| Compound | Symmetry | System | Method | Remark | Result | observed |
|---|---|---|---|---|---|---|
| CsCrTe2 | R-3m | - | MS0 | - | net magnetic moment μ 0.8 μB per atom | - |
| AgCu5Zn4 | P4/mmm | - | HSE06 | doubtful: it includes the strain energy of another functional's geometry | formation energy -0.1 eV/atom | - |
| VIn2AlO6 | R3 | - | PBEsol+U | - | largest atomic spin magnetic moment 1.863 Bohr magnetons | - |
| Ba2CuO3 | C2/m | - | HSE12s | doubtful: a missing or small moment may come from starting with too little spin, or none | calculated band gap Eg 0.0 eV | - |
| (11-20)-oriented BaMnWO6 surface | P312 | thickness t = 10.2 Å | TASK | - | net magnetic moment μ 0.3 μB per atom | - |
| Sr2Zn3 | Cmce | (110) surface, 7.4 Å film | PBEsol | - | E_vac − EF 2.8 eV | - |
| (10-10)-oriented Hf6Si2P surface | P-62m | thickness t = 18.6 Å | SOGGA | - | DOS near EF (about ±0.2 eV) 0.569 states/eV per atom | - |
| (111)-oriented Fe2Rh6B surface | Fm-3m | thickness t = 8.9 Å | PBEsol+DMFT | - | maximum PM-phase persistent d-shell moment 2.970 Bohr magnetons; highest instantaneous on-site magnetic moment of the d electrons 3.095 Bohr magnetons | - |
| (100)-oriented GaAl2PAs2 surface | Immm | thickness t = 3.6 Å | vdW-DF-cx | - | EA 4.5 eV | - |
| scheelite-type lutetium orthovanadate | I4_1/a | Se incorporated on the O sublattice (Se(O)), 12.5% Se doping | r2SCAN+D3(BJ) | - | calculated largest energy gap near the Fermi level 1.418 eV; calculated HOMO-LUMO energy gap ΔEHL 1.418 eV | undoped LuVO4 (I41/amd): band gap 3.8 eV (single crystal) |
| CdHg6SeTeS5 | Cm | - | PBEsol | - | calculated band gap Eg 0.0 eV | - |
| PtNiS4 | P2/m | isolated sheet, layer number N = 1 | r2SCAN+D3(BJ) | - | energy of cleavage 0.4 J m⁻² | - |